First-principles data

α-cristobalite SiO2(101) with 4.9 single silanols per nm², etch step (*NH)(*O)2SiF + HF(g) + NH3(g) → (*O)2SiF2···*NH2 + NH3(g) (HF adding across the Si-N back bond, with NH3 as the proton's relay; NH in place of one of the site's O neighbours), 1.63 nm² cell | rev-vdW-DF2//r²SCAN+rVV10 (remark: r2SCAN+rVV10 missed its lab check on barriers; a higher saddle may lie on the way; the saddle covers only a later part of the step) | activation barrier (from the adsorbed state) 0.65 eV | transition-state energy (relative to the separated reactants) -0.90 eV | overall barrier (largest rise from any state to a later one, desorption included) 1.10 eV